Calculated properties

DFT-r2SCAN predicts that Nb4Mo8Ir3Rh [Cm] has a crystallographic density Dx of 11.90 g/cm^3, a mean nearest-neighbour (NN) spacing of 2.576 Å, a length of lattice vector a of 10.06 Å, a unit-cell edge length b of 10.03 Å, a lattice parameter c of 7.085 Å and a conventional unit cell angle β of 134.8 deg.
DFT-r2SCAN gives monoclinic CdMg₅O₆ [Cm, monoclinic] a crystallographic density Dx of 3.654 g/cm^3, a mean nearest-neighbour (NN) spacing of 1.980 Å, a length of lattice vector a of 11.94 Å, a unit-cell edge length b of 3.310 Å, a lattice parameter c of 7.795 Å and a conventional unit cell angle β of 103.1 deg.
DFT-r2SCAN gives Ga4AlIn5P4Sb6 [Cm] a crystallographic density Dx of 5.110 g/cm^3, a mean nearest-neighbour (NN) spacing of 2.526 Å, a length of lattice vector a of 35.22 Å, a unit-cell edge length b of 4.311 Å, a lattice parameter c of 7.444 Å and a conventional unit cell angle β of 94.14 deg.
DFT-HSE06 predicts that RaCaScSbO6 [F-43m] has a crystallographic density Dx of 6.477 g/cm^3, a mean nearest-neighbour (NN) spacing of 2.174 Å, a length of lattice vector a of 8.155 Å, a mean separation ⟨d⟩ between radium and its 12 closest neighbors of 2.884 Å and a mean separation ⟨d⟩ between calcium and its 12 closest neighbors of 2.884 Å.
HSE06+D3 predicts that monoclinic Ge₃As₂Sb [C2/m, monoclinic] has a crystallographic density Dx of 5.340 g/cm^3, a mean nearest-neighbour (NN) spacing of 2.480 Å, a length of lattice vector a of 16.32 Å, a unit-cell edge length b of 3.887 Å, a lattice parameter c of 9.850 Å and a conventional unit cell angle β of 102.9 deg.
DFT-PBEsol predicts that monoclinic Ta₂Pd₄Ag₃ [C2/m, monoclinic] has a crystallographic density Dx of 13.19 g/cm^3, a mean nearest-neighbour (NN) spacing of 2.738 Å, a length of lattice vector a of 8.706 Å, a unit-cell edge length b of 3.915 Å, a lattice parameter c of 8.533 Å and a conventional unit cell angle β of 105.9 deg.
DFT-r2SCAN predicts that monoclinic Rh₂Pt₄In₃Sn₅ [Pm, monoclinic] has a crystallographic density Dx of 11.00 g/cm^3, a mean nearest-neighbour (NN) spacing of 2.689 Å, a lattice parameter c of 9.905 Å, a conventional unit cell angle β of 104.1 deg, a mean separation ⟨d⟩ between tin and its 6 closest neighbors of 2.796 Å and a mean separation ⟨d⟩ between indium and its 6 closest neighbors of 2.822 Å.
DFT-r2SCAN gives orthorhombic Pt₆Ir₄AlCo [Amm2, orthorhombic] (remark: not the ground state) a crystallographic density Dx of 19.30 g/cm^3, a mean nearest-neighbour (NN) spacing of 2.691 Å, a length of lattice vector a of 7.803 Å, a unit-cell edge length b of 3.857 Å, a lattice parameter c of 11.58 Å and a mean separation ⟨d⟩ between aluminum and its 12 closest neighbors of 2.723 Å.
DFT-PBEsol gives orthorhombic BaLa₃TeS₃ [Imma, orthorhombic] a crystallographic density Dx of 5.718 g/cm^3, a mean nearest-neighbour (NN) spacing of 2.999 Å, a length of lattice vector a of 8.583 Å, a unit-cell edge length b of 12.16 Å, a lattice parameter c of 8.660 Å and a mean separation ⟨d⟩ between tellurium and its 6 closest neighbors of 3.046 Å.
DFT-r2SCAN predicts that monoclinic La₅YC₃Se₃ [Cm, monoclinic] has a crystallographic density Dx of 6.060 g/cm^3, a mean nearest-neighbour (NN) spacing of 2.699 Å, a length of lattice vector a of 6.923 Å, a unit-cell edge length b of 12.00 Å, a lattice parameter c of 7.356 Å and a conventional unit cell angle β of 108.6 deg.
DFT-r2SCAN predicts that tetragonal Zr₃In₄ [P4/mbm, tetragonal] has a crystallographic density Dx of 7.304 g/cm^3, a mean nearest-neighbour (NN) spacing of 3.030 Å, a length of lattice vector a of 10.21 Å, a lattice parameter c of 3.196 Å and a mean separation ⟨d⟩ between zirconium and its 10 closest neighbors of 3.134 Å.
DFT-PBEsol gives SnSeTe [C2] a crystallographic density Dx of 5.859 g/cm^3, a mean nearest-neighbour (NN) spacing of 2.667 Å, a length of lattice vector a of 13.16 Å, a unit-cell edge length b of 6.274 Å, a lattice parameter c of 4.725 Å and a conventional unit cell angle β of 109.0 deg.
DFT-PBEsol predicts that monoclinic Hf₂Nb₄C₃ [C2/m, monoclinic] has a crystallographic density Dx of 9.782 g/cm^3, a mean nearest-neighbour (NN) spacing of 2.178 Å, a length of lattice vector a of 5.377 Å, a unit-cell edge length b of 9.598 Å, a lattice parameter c of 5.067 Å and a conventional unit cell angle β of 96.90 deg.
DFT-HSE06 gives Rb5TlCl2Br4 [Cm] a crystallographic density Dx of 3.541 g/cm^3, a mean nearest-neighbour (NN) spacing of 3.379 Å, a length of lattice vector a of 25.12 Å, a unit-cell edge length b of 4.834 Å, a lattice parameter c of 8.372 Å and a conventional unit cell angle β of 109.5 deg.
r²SCAN+rVV10 predicts that monoclinic Ge₈Se₅S₃ [Cm, monoclinic] has a crystallographic density Dx of 4.388 g/cm^3, a mean nearest-neighbour (NN) spacing of 2.465 Å, a length of lattice vector a of 12.41 Å, a unit-cell edge length b of 7.174 Å, a lattice parameter c of 9.113 Å and a conventional unit cell angle β of 90.09 deg.
DFT-PBEsol predicts that triclinic Fe₃PdPtNi₂ [P-1, triclinic] has a crystallographic density Dx of 11.38 g/cm^3, a mean nearest-neighbour (NN) spacing of 2.523 Å, a length of lattice vector a of 4.506 Å, a unit-cell edge length b of 6.765 Å, a lattice parameter c of 6.854 Å and a mean separation ⟨d⟩ between platinum and its 12 closest neighbors of 2.593 Å.